DFT results

formula  space group  theory  wavelength of the reflectance dip [nm]  reflectance at the dip [%]
YScAgAu  P4mm  r²SCAN  470  28